DFT results

According to ωB97M-V/SMD//B3LYP-D4, the aqueous reaction NH2OH + SiH3(GeH3) → GeH3(ONH2) + SiH4 (undissociated molecules at 1 mol/L in pure water, no explicit solvent) (remark: checked against only a few measurements) has a ΔG_rxn at 25 °C of -3.6 kJ mol⁻¹ and an electronic energy change of the reaction of 1.9 kJ mol⁻¹.

According to RPBE//r2SCAN+rVV10, the etch step (*O)3Si(CH3) + HF(g) + H2O(g) → (*O)2SiF(CH3) + *OH + H2O(g) (HF breaking the Si-O back bond, with H2O as the proton's relay) on α-cristobalite SiO₂(101) with 4.9 Si-CH₃ per nm² (cell area 1.63 nm²) (remark: not checked against measurements; a better way to the gas may need less) has a desorption energy of the gas-phase product of -0.15 eV.

At the DD-PBE0 on HSE06 geometries level, Cd_{Si} in beta-Si₃N₄ (space group P6₃/m) (charge q = 0, electron spin 1, symmetry ≈ Cs) shows a total net spin on cadmium atoms of 0.03 electrons, a total net spin on nitrogen atoms of 1.96 electrons and a total net spin on silicon atoms of 0.01 electrons.

According to HSE06-D3(BJ)//r2SCAN+rVV10, the etch step *HfCl + HCl(g) → *HfCl-Cl + H (on 1 O), where Cl is shared with Hf (HCl splitting its H-Cl bond; once the site has reacted with 1 HCl) on bare (001) surface of monoclinic HfO₂ (1.06 nm² supercell) (remark: not checked against measurements; other bonds change too; the surface is metastable, as it has a lower form) has a net energy change ΔE from infinitely separated reactants to the lowest-energy product structure found for the same dissociation (whether or not bonded as in the equation) of -1.55 eV.

According to HSE06, V_Al near the interface of coherently strained Al₀.₂₅Ga₀.₇₅N on GaN(0001) (1.0 Å into the Al₀.₂₅Ga₀.₇₅N from interface 2, the N-face (000-1) of GaN against Al₀.₂₅Ga₀.₇₅N, site bonded to 4 N) (remark: one site in one model; a metastable level; a broken-symmetry spin state; this method missed its lab check) has a position of the vertical +1 → 0 level above the top of the valence band of GaN of 1.04 eV, a relaxation energy after the vertical transition from charge +1 to 0 of 0.36 eV, a position of the vertical 0 → +1 level above the top of the valence band of GaN of 0.34 eV, a relaxation energy after the vertical transition from charge 0 to +1 of 0.35 eV and a configuration coordinate displacement ΔQ for the +1/0 transition of 1.6 amu^½ Å.

At the r2SCAN level, vacancy-mediated Co diffusion in cubic Mo₃Si (space group Pm-3n) (on the Mo sublattice, in a pair with one Mo vacancy) (remark: not checked against measurements) shows a solute–vacancy binding enthalpy at 0 K (positive when the pair is bound) of 0.20 eV.

At the r2SCAN level, Ru at the coincidence interface of Cu(111) with O-terminated α-Al2O3(0001) (substituting for Cu 2.8 Å from the interface plane, one solute atom per 0.72 nm², matched at 13:4 surface cells, rotated by 13.9°, Al2O3 strained by -4.2% and -4.2%) (remark: not checked against measurements; an idealized interface, with no sites tried inside the Al2O3; the host has moments that may be an artifact) shows a solute segregation energy, referenced to a substitutional site in bulk Cu (negative values favour segregation) of 0.07 eV.

At the r2SCAN+rVV10 level, a stack of α-In2Se3 (fourfold side up), α-In2Se3 (fourfold side down) and α-In2Se3 (fourfold side down) (bottom to top) in AcBbA CaAbC BcCaB stacking (stacking sequence read from the bottom up, capital letters denote anions) (remark: not checked against measurements; rough, as the gap is nearly or fully closed) shows a computed bandgap energy of 0.02 eV.

According to DD-PBE0 on HSE06 geometries, La_{Hf}-Vac_{O} in zircon-type HfSiO₄ (charge 0, spin 1/2, about Cs symmetry, nucleus: La with 7 O at 2.30 to 2.46 Å, part of the defect, 3.57 Å from the atom with the most spin) (remark: this charge is never the stable one) has a local spin population from Voronoi analysis of 0.078 electrons.

According to BEEF-vdW + harmonic transition-state theory on rescaled rev-vdW-DF2 geometries and vibrations, inward diffusion of Cl at the Ni/Si-terminated NiSi(111) surface (axes b < a < c, 1.3 Cl atoms/nm², from its most stable site on the surface to that 2.15 to 4.3 Å deep) (remark: not checked against measurements; a whole plane shifted sideways, so it may depend on the slab's size; rough, as the saddle is mainly a motion of other atoms; the saddle leads to a state with a displaced host atom) has a log₁₀[k(200 °C)/s⁻¹] of -62.1, a log₁₀[k(300 °C)/s⁻¹] of -49.2 and a log₁₀[k(400 °C)/s⁻¹] of -40.1.

At the RPBE//rev-vdW-DF2 level, ZrBr₄* + AlH₂* → AlH₂Br* + ZrBr₃* on the Al-terminated (110) surface of D0₂₃ ZrAl₃ shows a transition-state energy relative to the separately adsorbed reactants of 0.42 eV.

According to r2SCAN+rVV10, the W(110) surface carrying 3.5 adsorbed iodine atoms per nm², with no termination before adsorption (0.85 nm² supercell) (remark: this method missed its lab check on level shifts) has a φ of 4.10 eV and a work function change upon surface modification of -0.83 eV.

According to PBEsol, Ba,Ta:ZrO₂, orthorhombic Pbcn, 6.25% Ba + 12.5% Ta on cation sites (relaxed lattice parameters and positions (zero stress), one Zr₂₆Ta₄Ba₂O₆₄ SQS, no configurational averaging) (remark: not checked against measurements) has a ΔE vs. Pca2_1 of 17.7 meV per formula unit.

According to r2SCAN, Zr-doped GaN (P63mc, 1.39% of Ga sites substituted, 6.1×10²⁰ cm⁻³) (periodically repeated neutral impurity with 3m point symmetry, at the pure host's r2SCAN lattice constants) (remark: not checked against measurements) has an average bond length around Zr of 2.052 Å, a min. NN distance of Zr of 2.049 Å, a longest Zr nearest-neighbor bond length of 2.061 Å, a Zr displacement from the substitutional site of 0.05 Å and an average first-nearest-neighbor (1NN) distance at the host site prior to substitution of 1.948 Å.

According to harmonic transition-state theory on RPBE//rev-vdW-DF2, Cu(acac)2* -> Cu(acac)* + acac* on θ-CuAl₂(001) (Al-terminated), C₂H₅ precoverage 2.7 per nm² (1.83 nm² cell, acac: acetylacetonate) (remark: the surface itself rearranges; it may split as it lands; the saddle has no imaginary mode on a rigid slab; an earlier saddle may be higher; may be too fast, as any rise to the separated fragments isn't counted) has a log10 k_fwd (s⁻¹) at 200 °C of 9.9, a log10 k_fwd (s⁻¹) at 300 °C of 10.3 and a log10 k_fwd (s⁻¹) at 400 °C of 10.6.

According to ωB97M-V/C-PCM//B3LYP-D4, HF-mediated W–O bond scission in the WO₃ model cluster WO₂(OH)-OWO₂OH in water (extra explicit waters: 4, etchant: 1 M, path: new group binds to the metal first) (remark: this method missed its lab check; the metal has fewer neighbors than in many solids, so may react far more easily than its film; the metal may hold too few waters; ωB97M-V's barriers on metals are below measured ones; forms with a further bridge, which can be much lower, were left out) has an overall free-energy barrier ΔG‡ (25 °C, largest climb from the reactants or any earlier minimum) of 57.5 kJ mol⁻¹ and a log10 of the Eyring rate constant per bond (s⁻¹) at 25 °C and 1 M etchant of 2.7.

At the r2SCAN+rVV10 level, Rh_{Sb} in orthorhombic Sb₂Se₃ (space group Pnma) (4c Wyckoff site, 5 Se neighbors, mean distance 2.84 Å) (remark: the spin is unsure) shows an unpaired-spin count for q = +2 of 0.0, an unpaired-spin count for q = 0 of 0.0 and an unpaired-spin count for q = -4 of 0.0.

According to r2SCAN molecular dynamics, one impact of a neutral 15 eV Ar atom on F/Si(100) at a coverage of 13.5 atoms/nm² (starting from the clean p(2×2) buckled-dimer surface) (0° off-normal, 0 K slab, initial line of flight 0.72 Å from F (1.0 Å above z = 0) and 1.81 Å from Si (0.2 Å below), depth z positive into the slab from the outermost host atom) (remark: one trajectory, not a mean) has an instantaneous depth of the bombarding particle 1.3 fs into the trajectory of -4.16 Å, an instantaneous depth of the bombarding particle 8.9 fs into the trajectory of -3.51 Å, an instantaneous depth of the bombarding particle 16.7 fs into the trajectory of -2.87 Å, an instantaneous depth of the bombarding particle 25.5 fs into the trajectory of -2.24 Å, an instantaneous depth of the bombarding particle 39.7 fs into the trajectory of -1.72 Å and an instantaneous depth of the bombarding particle 55.8 fs into the trajectory of -1.43 Å.

According to LDA on rescaled PBEsol geometries, the Co impurity on the (111) surface of cubic Pt (space group Fm-3m) (close-packed B step (triangular riser) of the non-reconstructed (332) vicinal face, 12.8 Å terrace width, Co line density 1 per 8.3 Å of step, reference state: Co dopant in a topmost-layer Pt site midway across the terrace) (remark: not checked against measurements) has a substitutional site energy at a step-edge Pt position of -0.08 eV, a site energy E_site of an impurity substituting for an outermost-layer Pt atom at the bottom of the step of 0.04 eV, an energy of the adatom site at the step, with the extra Pt atom at its bulk chemical potential of 0.36 eV and a site energy as a terrace adatom (extra Pt atom referenced to the bulk) of 1.14 eV.

According to RPBE//rev-vdW-DF2, Ir(CH₂CHCH) adsorbed on the Al(CH₃)-precovered (5.9 nm⁻²), Al/Ir-terminated IrAl(110) surface (supercell area of 1.02 nm²) (remark: the same calculation in rev-vdW-DF2 missed its lab check on clean surfaces; the layer rearranges into a higher form than its reference, and a lower one may exist; an adsorbed state may be short-lived) has a ΔE_f (vs. Ir(s), CH₄(g), H₂(g)) of 4.42 eV and a ΔE_ads relative to the clean surface (positive = weaker adsorption) of 0.10 eV.

According to HSE06 on r2SCAN geometries, an O atom (bonded to 3 Ga; 3.43 Å from the defect) at an O vacancy (charge +2; the missing O was bonded to 3 Ga; nearest metals Ga at 1.8 Å, Ga at 2.5 Å, Ga at 2.5 Å, Ga at 2.5 Å and Ga at 3.1 Å) in non-crystalline Ga₂O₃ (remark: such values missed their lab check; a learned potential made the glass; includes a lasting rearrangement of the glass) has an oxygen-17 quadrupolar coupling C_Q of 6.45 MHz.

At the HSE06 on r2SCAN geometries level, a Zn atom (bonded to 4 O at 1.89 to 2.02 Å) in amorphous Ga-Zn oxide (Ga:Zn = 1:1) (defect-free, quenched sample 6) (remark: such values missed their lab check; a learned potential made the glass) shows a QCC C_Q for Zn-67 of 20.7 MHz.

At the ωB97M-V/SMD//B3LYP-D4 level, the aqueous cleavage of the Si-O bond of SiF-O at a corner of the cube Si8O12, whose other corners bear H (a cluster model of SiO2) by OH⁻ (3 additional explicit H₂O, etchant at 1 mol L⁻¹, associative reaction path) (remark: this method missed its lab check; the change with temperature is unreliable) shows an overall free-energy barrier ΔG‡ (80 °C, largest climb from the reactants or any earlier minimum) of 65.5 kJ mol⁻¹ and a log10 of the Eyring rate constant per bond (s⁻¹) at 80 °C and 1 M etchant of 3.2.

According to HSE06 ΔSCF on r2SCAN geometries, Au on Ti's site in tetragonal SrTiO3 (space group I4/mcm) (charge -1, atom: Sr with 12 O at 2.59 to 3.16 Å, 3.4 Å from the defect) (remark: such values missed their lab check, which had only other elements) has a binding-energy shift of the Sr 3d photoemission peak from its position in the defect-free material of 0.08 eV.

At the r2SCAN level, an O atom (bonded to 2 Ga and 1 Zn; 2.79 Å from the defect) at interstitial H (charge +1; as a hydroxyl; nearest metals Zn at 2.4 Å, Ga at 2.5 Å, In at 2.7 Å, Zn at 2.8 Å and Zn at 2.9 Å) in amorphous 1:2:1 indium-gallium-zinc oxide (remark: not checked against measurements; a learned potential made the glass; without the cell's charged background, about 0.2 eV higher per unit of positive charge; with the core hole its sign may differ) shows an initial-state O 1s core-level binding energy shift relative to the O average in the defect-free film of 0.13 eV and an initial-state O 1s core-level binding energy shift relative to the same atom in the defect-free structure of 0.05 eV.

According to r2SCAN, O_i near the SiO₂/Si₀.₇₅Ge₀.₂₅(110) interface, Si₀.₇₅Ge₀.₂₅ strained to Si (d = 0.3 Å from interface 1 into Si₀.₇₅Ge₀.₂₅, q = 0: 2 Si neighbours, q = -2: 2 Si neighbours) (remark: one site in one model; one charge is only metastable; the same calculation in HSE06 missed its lab check) has a 0/-2 CTL relative to the Si₀.₇₅Ge₀.₂₅ VBM of 2.14 eV.

At the LAK on r2SCAN geometries level, a Ga atom (bonded to 5 O; to 4 O without the defect; 3.46 Å from the defect) at an O vacancy holding one H (charge -1; as H on metal; the missing O was bonded to 1 In, 1 Ga and 2 Zn; nearest metals In at 2.0 Å, Zn at 2.0 Å, Zn at 2.1 Å, Ga at 2.2 Å and Zn at 3.4 Å) in amorphous In-Ga-Zn oxide (In:Ga:Zn = 1:1:2) (remark: such values missed their lab check; a learned potential made the glass; metals trap two of the electrons, and in HSE06 such forms are almost never as stable as charge +1) shows a ⁷¹Ga quadrupole coupling C_Q (eQV_zz/h) of 13.1 MHz.

According to ωB97M-V/SMD//B3LYP-D4, the sixth intermediate in the aqueous cleavage of the Si-N bond of Si(OSiH3)(NH2)2-NHSiH3 (a cluster model of silicon oxynitride) by H3PO4 with H3O⁺ (3 further explicit waters, etchant at 1 mol/L, its parts already together, associative path; at this point: adduct) has a Wiberg bond index of the Si–N bond to the leaving group of 0.46, a net atomic charge of the silicon centre from intrinsic atomic orbitals of 1.76 e and an IAO charge q(N) of the leaving atom of -0.93 e.

At the optB88-vdW//rev-vdW-DF2 level, the reaction MoOF4* → MoF4* + O* on Mo(110) precovered with 23.2 B per nm² (1.12 nm² cell) (remark: the same calculation in rev-vdW-DF2 missed its lab check on clean surfaces' barriers; DFT didn't follow the whole path) shows an E_TS relative to the gas-phase reactant of -0.40 eV and a ΔE_TS relative to the clean surface (gas-phase reference for both) of 3.18 eV.

At the LC-ωPBE-D3(BJ)/SMD//B3LYP-D4 level, the aqueous cleavage of the Si-O bond of SiH(CH3)2-OSiH3 (a cluster model of a silylated oxide or low-k film) by OH⁻ (3 further explicit waters, etchant at 1 mol/L, associative path) (remark: this method missed its lab check) shows a G(reactant complex) − G(separated reactants) at 25 °C of 40.0 kJ mol⁻¹, a G_rel of the 1st TS (forming Si–O bond, 25 °C, zero at separated reactants) of 63.0 kJ mol⁻¹, a Gibbs free energy of the intermediate (adduct) relative to the separated reactants at 25 °C of 49.2 kJ mol⁻¹, a Gibbs energy at 25 °C of the second transition state, where the silicon–oxygen bond breaks, referenced to infinitely separated reactants of 58.5 kJ mol⁻¹ and a Gibbs energy ΔG of the post-reactive complex relative to the reactants at infinite separation (25 °C) of 7.2 kJ mol⁻¹.

According to r2SCAN+rVV10, a surface O atom (bonded to 3 Zn, and to Si of the adsorbate; 0.2 Å above the adsorbate-free surface's top heavy atom) beside the adsorbed product of the step SiH2(NEt2)2 → SiH2(NEt2)* + NEt2* on bare wurtzite ZnO(10-10) (coverage 0.75 per nm²) (remark: the product may have lower forms) has a shortest O–Zn bond of 2.08 Å, a maximum O–Zn bond length of 2.25 Å and an O–Si bond length to the adsorbate of 1.64 Å.

At the RPBE at r2SCAN's lattice level, P_{In}-Vac_{In} in InP (charge -1, Cs symmetry, local vibrational mode: the 3rd highest of 10 found about its light atoms) (remark: further local modes may be missing) shows a harmonic frequency calculated in the 64-atom host supercell with one k-point of 370 1/cm.